DFT results

## W-O bond breaking by HCl(aq) in WO3 modeled as a WO2(OH)-OWO2OH cluster, 3 additional explicit water molecules, 1 M preassociated etchant, incoming ligand binds to the metal first
r²SCAN-D4/SMD//B3LYP-D4 results
remark: this method missed its lab check; the metal has fewer neighbors than in many solids, so may react far more easily than its film; the metal may hold too few waters; ωB97M-V's barriers on metals are below measured ones; forms with a further bridge, which can be much lower, were left out
Gibbs energy barrier at 25 °C (largest rise from the reactants or any minimum reached first): 46.8 kJ/mol
log10 of the Eyring rate per bond in s⁻¹ (25 °C, 1 mol/L of preassociated etchant): 4.6

## hydrolysis of B-N in B(NH2)2-NHB(NH2)2 (boron nitride cluster model) by H2O, H3PO4-assisted, in aqueous solution, microsolvated by 3 extra waters, 1 mol/L etchant, associative route, not the most favorable path found
ωB97M-V/SMD//B3LYP-D4 results
remark: this method missed its lab check
Gibbs energy barrier at 25 °C (largest rise from the reactants or any minimum reached first): 70.5 kJ/mol